Cu Σ5(310) STGB / PET-MAD (a learned potential) / GB expansion eGB 0.297 Å